DFT results

a short-circuited capacitor of tetragonal P4mm PbTiO3(001) with Co-terminated CoAl(001) electrodes (17 cation planes thick, ending in PbO, CsCl-type CoAl strained to fit the film, abrupt single-domain model, at the interface that the polarization points toward) was studied in r²SCAN+rVV10 (remark: not checked against measurements), where its N_contacts/A for O(film)–Co(electrode) equals 6.6 per nm², its shortest distance from a film oxygen atom to an electrode cobalt atom equals 2.12 Å, its avg. contact length, film O to electrode Co equals 2.12 Å, its N_contacts/A for Pb(film)–Co(electrode) equals 6.6 per nm², its shortest distance from a film lead atom to an electrode cobalt atom equals 2.37 Å and its avg. contact length, film Pb to electrode Co equals 2.37 Å.
Within r²SCAN+rVV10, a shorted capacitor of polar (Pca21) Hf0.5Zr0.5O2 (111) between Co(0001) electrodes (6 cation planes thick, ordered alloy, hcp Co strained to fit the film, abrupt single-domain model, polarization counted from cubic fluorite, at the interface that the polarization points toward) (remark: not checked against measurements) is found to have a N_contacts/A for O(film)–Co(electrode) of 11.0 per nm², a shortest distance from a film oxygen atom to an electrode cobalt atom of 2.01 Å, an avg. contact length, film O to electrode Co of 2.08 Å, a N_contacts/A for Hf(film)–Co(electrode) of 13.3 per nm², a shortest distance from a film hafnium atom to an electrode cobalt atom of 2.84 Å and an avg. contact length, film Hf to electrode Co of 3.09 Å.